Simulation summary

We ran r2SCAN+rVV10 on Sc2S3 [P-3m1] (at 300 K) and found that its lattice thermal conductivity is 7.1 W/m-K, its k$_L$ (no isotope scattering) is 7.1 W/m-K, its lattice thermal conductivity at a grain size of 100 nm is 4.7 W/m-K, its lattice thermal diffusivity α$_L$ is 4.1 mm²/s, its C$_V$/V is 1.72 MJ/(m³ K) and its anharmonic linewidth/frequency (heat-capacity-weighted, %) is 1.5.